orthorhombic TmFe6Ge6 in Immm by r2SCAN meta-GGA -> distance between the nearest iron and germanium atoms 2.48 Å, first-neighbor distance r(Ge–Ge) 2.52 Å, distance between the nearest thulium and germanium atoms 2.81 Å